According to PET-OMAD-S (machine-learned potential), molybdenum vanadium copper germanide (MoVCu2Ge4) (P4mm) has a lowest Γ-point phonon frequency excluding acoustic modes (imaginary reported as negative) of 100.1 1/cm. At the PET-OMAD-S (machine-learned potential) level, strontium silver oxide (SrAgO2) (P4/mmm) shows a bulk elastic modulus of 99 GPa.